DFT results

HfTi3Si4 in P21/m
functional: r2SCAN+rVV10
remark: doubtful: it includes the strain energy of another functional's geometry
energy difference ΔE with respect to the Pm arrangement having 30% dissimilar-atom pairs: 3.230 meV per atom